{"formula": "Nb2V2C3", "sg": "#12", "xc": "DFT (r2SCAN)", "remark": "without LO-TO splitting", "maximum zone-center phonon frequency (no LO-TO splitting) [cm-1]": 711}
{"formula": "In2Ga3As3S3", "sg": "Pmm2", "xc": "r2SCAN+rVV10", "remark": "without LO-TO splitting", "maximum zone-center phonon frequency (no LO-TO splitting) [cm-1]": 373}